Cu2MnAlO4 [P-3m1] by r²SCAN -> average DOS within approximately ±0.2 eV of the Fermi level 0.261 states/eV per atom, spin polarization near E_F 100 %, maximum spin magnetic moment on a single atom 3.801 Bohr magnetons
TaMoNiAl [No. 216], +0.75% uniaxial strain parallel to [001] by r²SCAN -> average DOS within approximately ±0.2 eV of the Fermi level 0.346 states/eV per atom, average Fermi velocity 2.204 10⁵ m/s, E_strain 0.523 meV/atom, σ_uniaxial (tensile > 0) 1.582 GPa
NbSnSe4, two-dimensional crystal, +3% in-plane biaxial strain by LDA -> average DOS within approximately ±0.2 eV of the Fermi level 0.537 states/eV per atom
ZrSnS2Te2 [P-3m1] by PBEsol (remark: doubtful) -> average DOS within approximately ±0.2 eV of the Fermi level 0.345 states/eV per atom
La2Ir5PtCd [No. 8] by vdW-DF-cx -> average DOS within approximately ±0.2 eV of the Fermi level 0.897 states/eV per atom
fcc Ir [Fm-3m], -3% biaxial strain in the (110) plane by MN12-SX -> average DOS within approximately ±0.2 eV of the Fermi level 0.606 states/eV per atom, average Fermi velocity 10.86 10⁵ m/s
Ni2Se3 [R-3], -1% biaxial strain in the (0001) plane by WC -> average DOS within approximately ±0.2 eV of the Fermi level 0.610 states/eV per atom
Mg6AgGa2 [No. 189] by PBEsol -> average DOS within approximately ±0.2 eV of the Fermi level 0.375 states/eV per atom
Mo3Rh [No. 223] by PBEsol -> average DOS within approximately ±0.2 eV of the Fermi level 1.263 states/eV per atom
Co3Si [P63/mmc] by PBEsol -> average DOS within approximately ±0.2 eV of the Fermi level 1.110 states/eV per atom
InPbBi [No. 8] by HSE06 -> average DOS within approximately ±0.2 eV of the Fermi level 0.431 states/eV per atom
ZnSnSe [P3m1] by r2SCAN+SOC -> average DOS within approximately ±0.2 eV of the Fermi level 0.328 states/eV per atom, average Fermi velocity 8.416 10⁵ m/s
NiCd6 [R-3m], on the lattice of NiAg6 by r²SCAN -> average DOS within approximately ±0.2 eV of the Fermi level 0.208 states/eV per atom
Zr3SSe2Te3 [No. 156] by r2SCAN+rVV10 -> average DOS within approximately ±0.2 eV of the Fermi level 0.126 states/eV per atom
Co3Ni2Cu2 [No. 160] by MS-B86bl -> average DOS within approximately ±0.2 eV of the Fermi level 0.742 states/eV per atom, spin polarization near E_F -59.74 %, maximum spin magnetic moment on a single atom 1.842 Bohr magnetons
Mn3ZnGe2 [P6/mmm] by PBEsol+SOC -> average DOS within approximately ±0.2 eV of the Fermi level 0.997 states/eV per atom, maximum spin magnetic moment on a single atom 1.659 Bohr magnetons, largest magnitude of the atomic orbital moment μ_L 0.008 Bohr magnetons